{"compound": "SrNiCuSi", "space_group": "P-6m2", "system": "neutral Cu interstitial, 32-atom cell", "method": "r²SCAN", "greatest distance moved by any host atom [Å]": 0.800}
{"compound": "Ta13W3", "space_group": "Amm2", "system": "neutral interstitial O, 32 atoms/cell", "method": "r²SCAN", "greatest distance moved by any host atom [Å]": 0.352}
{"compound": "La6CN2O3", "space_group": "C2/m", "system": "neutral La self-interstitial, 36 atoms/cell", "method": "r²SCAN", "greatest distance moved by any host atom [Å]": 0.552}
{"compound": "LaScGa2", "space_group": "Fm-3m", "system": "neutral interstitial H, 32 atoms/cell", "method": "r²SCAN", "greatest distance moved by any host atom [Å]": 0.208}